First-principles data

formula, case, theory, remark, result
a-In-Ga-Zn-O (In:Ga:Zn = 2:1:1) containing an H_i defect, 171-atom model no. 6, DD-PBE0 + transition-state theory with r2SCAN prefactors, "a learned potential made the glass; the activation energy is too high, to judge by measurements", "log D (base 10, D in cm²/s) for the +1 charge state at 100 °C -17.1"
a-In-W-Zn-O (In:W:Zn = 3:1:2) containing an H_i defect, 155-atom model no. 2, HISS + transition-state theory with r2SCAN prefactors, "a learned potential made the glass; the activation energy is too high, to judge by measurements on In-Ga-Zn oxides", "trap-limited defect diffusivity at 100 °C as log10(D in cm²/s), EF at the CBM, trapping in charge state -1 -33.2; trap-limited defect diffusivity at 200 °C as log10(D in cm²/s), EF at the CBM, trapping in charge state -1 -26.3; trap-limited defect diffusivity at 300 °C as log10(D in cm²/s), EF at the CBM, trapping in charge state -1 -21.8; trap-limited defect diffusivity at 400 °C as log10(D in cm²/s), EF at the CBM, trapping in charge state -1 -18.6"